When KCrV2O7 (P2/c) (transition: either) is calculated with HSE06 fit to orders, Monte Carlo, the magnetic ordering temperature from HSE06 energy mapping is 8.0 K.